First-principles data

HSE06 run on Ta4GeSi [P4/mcc, #124], (101)-oriented surface, 3.9 Å film (remark: doubtful: it includes the strain energy of another functional's geometry) finished: surface energy σ = 2.42 J/m^2
HISS run on TiTa2Nb2 [C2/m, #12], (110)-oriented surface, 8.7 Å film (remark: doubtful: it includes the strain energy of another functional's geometry) finished: surface energy σ = 2.70 J/m^2
PBEsol run on Ta5NbMo6 [Immm, #71], (001)-oriented surface, 6.8 Å film finished: surface energy σ = 3.10 J/m^2
EAM (force field) run on PtAu4Ag [Cmc21], (010) surface, 14.8 Å film (remark: doubtful: the cells may differ in a second way, such as a distortion that only some of them made, so their differences needn't come from the stated change) finished: surface energy σ = 1.07 J/m^2